First-principles data

| Crystal | Symmetry | Method | Result |
|---|---|---|---|
| BiCdO2Cl | Cmcm | r²SCAN | high-frequency dielectric constant ε∞ (r2SCAN) 4.92 |
| SrFe2O4 | P6322 | r2SCAN+U | heat of formation -2.08 eV/atom |
| Ba2Fe2O5 | P21 | r²SCAN | mass density 5.35 g/cc; cohesive energy 5.40 eV/atom |
| Sr2CrNbO6 | Fm-3m | HSE | magnetic moment per atom 0.00 μB per atom |